| crystal | symmetry | case | theory | result |
|---|---|---|---|---|
| Hf2Nb2C2PN | I4/mmm, No. 139 | substitutional F impurity at the N site (F_N), 1 in 4 | DFT (PBE) | density of states within about 0.4 eV of the Fermi level 0.422 states/eV per atom |
| c-boron nitride (110) surface | - | 6.4 Å film | r2SCAN meta-GGA | surface energy 2.99 J/m² |
| hexagonal vanadium diboride (11-20) surface | - | 9.0 Å film | DFT (PBE) | mean distance to the nearest neighbour 1.901 Å; distance between the film's outermost nuclei 7.533 Å; shortest distance between two atoms 1.690 Å |
| ZrNb2CN2 (001) surface | I4/mmm, No. 139 | 20.0 Å film | DFT (PBE) | density of states within about 0.2 eV of the Fermi level 0.347 states/eV per atom |